| Crystal | System | Functional | Remark | Isotropic ²⁹Si hyperfine coupling a [MHz] | Axial ²⁹Si hyperfine coupling b (A∥ = a + 2b) [MHz] |
|---|---|---|---|---|---|
| diamond cubic elemental silicon | (Al<sub>Si</sub> + Se<sub>Si</sub>) complex, charge 0, spin 1/2, about C3v symmetry, nucleus: Si with 3 Si at 2.34 Å and 1 Se at 2.50 Å, with the most spin, mean of 3 alike | PBEsol on HSE06 geometries | probably depends on the cell's size; the isotropic part lacks core polarization | -19.1 | -10.3 |
| beta-carborundum | point defect Fe<sub>Si</sub>, 3C polytype, charge +2, spin 1, about Td symmetry, nucleus: Si with 4 C at 1.88 to 1.90 Å, 6.17 Å from the atom with the most spin, mean of 12 alike | DD-PBE0 on HSE06 geometries | may be spin-contaminated; the isotropic part lacks core polarization | -0.88 | 0.04 |